Simulation summary

DFT-PBEsol predicts that NbCrO3 (R-3c, rhombohedral) has an atomic volume of 11.4 Å³/atom.

MACE-MPA-0 (machine-learned potential) gives NbTaSe5 (Pm, monoclinic) an atomic volume of 28.3 Å³/atom.

DFT-HSE06 gives In3GaN4 (R-3m) an atomic volume of 11.7 Å³/atom.

DFT-r2SCAN predicts that Ir2AlHf (Fm-3m, cubic) has an atomic volume of 15.7 Å³/atom.

DFT-r2SCAN predicts that TaTi3V6W2 (R3m) has an atomic volume of 15.3 Å³/atom.

DFT-PBEsol predicts that Sc2MnCuSi4 (Amm2) has an atomic volume of 14.2 Å³/atom.

r2SCAN+SOC predicts that Al3RhZn2 (R-3m, rhombohedral) (at 10 GPa) has an atomic volume of 14.2 Å³/atom.

DFT-r2SCAN gives RhCo3Ag3Cu (P-4m2) (remark: doubtful: it relaxed to a cell whose proportions differ from the given one's by over 8%) an atomic volume of 14.1 Å³/atom.